Within r2SCAN+rVV10//rev-vdW-DF2, the reaction Ru(Me-amd)2(CO)2(g) + 1/3 Si3H8(g) → RuSi(s) + 2 CH3NCCH2(g) + 2 HCN(g) + 2 CO(g) + 13/3 H2(g) (Me-amd: N,N'-dimethylacetamidinate) (remark: this method missed its lab check, putting depositions too far uphill) is found to have a reaction energy without zero-point or thermal corrections of 8.21 eV, a ΔG at 200 °C with each gas at 1 bar of 1.08 eV, a ΔG at 300 °C with each gas at 1 bar of -0.16 eV and a ΔG at 400 °C with each gas at 1 bar of -1.41 eV.
Within RPBE//rev-vdW-DF2, the reaction Ru(cymene)(chd)(g) + 5/2 CH3OH(g) → Ru(s) + 8 C2H4(g) + 5/2 CO(g) (chd: 1,3-cyclohexadiene, cymene: p-cymene) (remark: this method missed its lab check, putting depositions too far uphill) is found to have a reaction energy without zero-point or thermal corrections of 4.64 eV, a ΔG at 200 °C with each gas at 1 bar of -1.68 eV, a ΔG at 300 °C with each gas at 1 bar of -2.84 eV and a ΔG at 400 °C with each gas at 1 bar of -4.00 eV.